Q: What does ωB97M-V/SMD//B3LYP-D4 with no outer waters give for the [Zn(N2H4)(H2O)5]2+ cation in aqueous media (octahedral, singlet, ligand bound by 1 amine N; ligand, in any protonation state: hydrazine)?
A: The IAO net charge q(Zn) is 1.56 e, the N2H4 ligand group charge from intrinsic atomic orbital analysis is 0.17 e, the mean IAO partial charge on the H₂O ligands is 0.05 e and the IAO charge on the most positive H is 0.435 e.

Task: estimate the ωB97M-V/SMD//B3LYP-D4 with no outer waters result for aqueous [Zn(NH2OH)(OH)(H2O)4]⁺ (octahedral, singlet, ligand bound by 1 amine N, protonated at O on N; ligand, in any protonation state: hydroxylamine).
Answer: IAO net charge q(Zn) 1.55 e, NH2OH ligand group charge from intrinsic atomic orbital analysis -0.05 e, mean IAO partial charge on the H₂O ligands 0.06 e, IAO charge on the hydroxide ligand -0.73 e and IAO charge on the most positive H 0.430 e

Task: estimate the ωB97M-V/SMD//B3LYP-D4 with no outer waters result for the [ZnCl(H2O)5]⁺ cation in water (singlet octahedral complex).
Answer: IAO net charge q(Zn) 1.53 e, partial charge of the coordinated chlorine atom in the intrinsic atomic orbital basis -0.82 e, mean IAO partial charge on the H₂O ligands 0.06 e and IAO charge on the most positive H 0.431 e

Q: What does ωB97M-V/SMD//B3LYP-D4 with no outer waters give for the [Zn(NH3)4]2+ cation in aqueous media (singlet, tetrahedral structure)?
A: The IAO net charge q(Zn) is 1.52 e, the IAO group charge q(NH₃), mean per ammine ligand is 0.12 e and the IAO charge on the most positive H is 0.346 e.

Task: estimate the ωB97M-V/SMD//B3LYP-D4 with no outer waters result for the [Zn(H2PO4)(H2O)5]⁺ cation in water (octahedral, singlet, ligand bound by 1 phosphoryl O, protonated at phosphoryl O ×2; ligand, in any protonation state: phosphate).
Answer: IAO net charge q(Zn) 1.57 e, H2PO4 ligand group charge from intrinsic atomic orbital analysis -0.80 e, mean IAO partial charge on the H₂O ligands 0.05 e and IAO charge on the most positive H 0.438 e

Task: estimate the ωB97M-V/SMD//B3LYP-D4 with no outer waters result for the water-solvated [Zn(HCO3)(OH)(H2O)3] complex (trigonal bipyramidal, singlet, ligand bound by 1 O, protonated at O; ligand, in any protonation state: carbonate).
Answer: IAO net charge q(Zn) 1.55 e, intrinsic atomic orbital charge on the carbonate ligand -0.8 e, mean IAO partial charge on the H₂O ligands 0.03 e, IAO charge on the hydroxide ligand -0.84 e and IAO charge on the most positive H 0.436 e

Q: What does ωB97M-V/SMD//B3LYP-D4 with no outer waters give for the [Zn(C7H6N2)(H2O)5]2+ cation in aqueous media (octahedral, singlet, ligand bound by 1 ring N, protonated at ring N; ligand, in any protonation state: benzimidazole)?
A: The IAO net charge q(Zn) is 1.56 e, the intrinsic atomic orbital charge on the benzimidazole ligand is 0.12 e, the mean IAO partial charge on the H₂O ligands is 0.06 e and the IAO charge on the most positive H is 0.433 e.

Q: What does ωB97M-V/SMD//B3LYP-D4 with no outer waters give for aqueous [Zn(NO3)(OH)(H2O)3] (distorted octahedral, singlet, ligand bound by 2 O; ligand, in any protonation state: nitrate)?
A: The IAO net charge q(Zn) is 1.55 e, the NO3 ligand group charge from intrinsic atomic orbital analysis is -0.89 e, the mean IAO partial charge on the H₂O ligands is 0.06 e, the IAO charge on the hydroxide ligand is -0.84 e and the IAO charge on the most positive H is 0.435 e.